First-principles data

Compound, Symmetry, Theory, Magnetisation [T], Spin polarisation at Fermi level [%]
rhombohedral Fe₁₇Th₂H₃, R3̄m, r²SCAN, 1.78, -41